formula	symmetry	case	method	remark	result
Sr2MnO3Cl	P4/nmm	(100) facet, d_slab = 5.8 Å	r2SCAN+rVV10	-	largest atomic spin magnetic moment 3.402 μB
Rb5CoTeO2	P4/mmm	-	GGA-PBEsol	-	largest atomic spin magnetic moment 1.643 μB
LaTaO4	Cmc21	C substituting for O (site 1 of 4), 12.5% C	HSE	doubtful	largest atomic spin magnetic moment 1.108 μB
PaCl4 (protactinium tetrachloride)	I41/amd	-	GGA-PBEsol	-	largest atomic spin magnetic moment 0.879 μB
InAlPAs	Pmm2	neutral V_{Al} defect (next to 4 As), 32 atoms per supercell	GGA-PBEsol	-	largest atomic spin magnetic moment 0.093 μB
BaVAs2O8	C2/m	(100) surface, 8.2 Å film	r²SCAN	-	largest atomic spin magnetic moment 0.235 μB
La3Mn2Sb3O14	R-3m	-	r2SCAN+rVV10	-	largest atomic spin magnetic moment 4.383 μB
ScCrO3	Pnma	(001) surface, 7.5 Å film	HISS	not the ground state	largest atomic spin magnetic moment 2.591 μB
PuCl3 (plutonium trichloride)	P63/m	-	HSE	-	largest atomic spin magnetic moment 4.779 μB
GdYNb2O8	I-4m2	-	BEEF-vdW	-	largest atomic spin magnetic moment 6.760 μB
Ruddlesden–Popper NaNdTiO4	P4/nmm	-	AK13	-	largest atomic spin magnetic moment 2.780 μB
K2LiCrF6	Fm-3m	-	PBEsol+U	-	largest atomic spin magnetic moment 2.865 μB
Cs3RbRhO4	Cm	-	HSE	-	largest atomic spin magnetic moment 1.706 μB; median optical transition energy 7.956 eV; excess enthalpy over a mechanical mixture of C2/m Cs4RhO4 and C2/m Rb4RhO4 1.307 meV atom⁻¹
CsCaI3 (cesium calcium iodide)	R-3c	neutral I_{i} defect, 30 atoms per supercell	r2SCAN+rVV10	doubtful: the cell, or its vacuum, may be too small for this result	largest atomic spin magnetic moment 0.404 μB
KGdS2	R-3m	-	PBEsol+U	-	largest atomic spin magnetic moment 6.867 μB
Li2BaMnV2O8	P-3	-	r²SCAN	-	largest atomic spin magnetic moment 4.290 μB
Fe2HfF8	I-42m	(110) facet, d_slab = 3.5 Å	GGA-PBEsol	doubtful: the cell isn't fully relaxed	largest atomic spin magnetic moment 3.321 μB
Sr4MoAlO8	Cmmm	-	MGGAC	doubtful: differences from other cells or methods may come from unequal k-meshes, smearings or other settings	largest atomic spin magnetic moment 0.793 μB
NiIn2SnO6	R3	-	LDA+U	-	largest atomic spin magnetic moment 1.690 μB
MnZn2N3	Cmc21	(100) facet, d_slab = 9.4 Å	r2SCAN+rVV10	not the ground state	largest atomic spin magnetic moment 1.724 μB
K2BaMnV2O8	P-3m1	-	mBEEF	-	largest atomic spin magnetic moment 4.484 μB
Li3TbBi2	P-3m1	(10-10) facet, d_slab = 8.0 Å	r²SCAN	-	largest atomic spin magnetic moment 5.964 μB
CuHgO2	C2/m	(010) facet, d_slab = 6.0 Å	r²SCAN	-	largest atomic spin magnetic moment 0.281 μB
CrSCl	P3m1	sheet, 1 layer	DFT-LDA	-	largest atomic spin magnetic moment 2.710 μB; MCA energy (positive for easy-axis anisotropy) 0.025 meV atom⁻¹; magnetocrystalline anisotropy energy per unit film area (positive for an easy axis) 0.127 mJ/m²; orbital moment of the most magnetic element -0.013 μB